First-principles data

| formula | space group | system | method | result |
|---|---|---|---|---|
| NbWS<sub>3</sub>Te | Pm | neutral V<sub>S</sub> (site 3 of 3), calculated in a cell of 36 atoms | r²SCAN+D3(BJ) | average outward breathing displacement of the defect's nearest neighbours -0.037 Å; maximum displacement of a host atom from its unrelaxed position 0.109 Å |
| PbCd<sub>3</sub>Se<sub>4</sub> | Pm | As<sub>Se</sub> (site 1 of 4), with 25% arsenic | r²SCAN | a 7.313 Å; lattice parameter b 4.333 Å; c-axis length 7.681 Å; mean dopant-site bond length (CN = 4) 2.688 Å; volume change per atom -0.466 % |